Computed values

We ran r2SCAN+rVV10 on the reaction Ge-Ge + HF → Ge-F + H-Ge of one molecule with one Ge-Ge bond in GeSe with an amorphous structure (at one 2.53 Å bond picked as typical, with the attacked Ge bonded to 2 Se and 2 Ge, and the leaving Ge to 2 Se and 2 Ge at angles of 95°, 108° and 139° to the bond, at the transition state) (remark: a learned potential made the glass) and found that its net Bader charge of the germanium atom under attack is 0.84 e, its net atomic charge of the leaving Ge from Bader analysis is 0.60 e, its AIM charge on the fluorine atom from the reactant molecule is -0.73 e and its Bader charge on the transferred H atom is 0.05 e.